Calculated properties

CuAl3 (C2/m), (010) surface, 5.6 Å film; r²SCAN; specific surface energy: 1.07 J/m2
monoclinic Mo₂S₃Se (No. 12), atomically thin sheet, 3 layers; HSE06@PBE (remark: doubtful); E_vac − E_VBM: 5.17 eV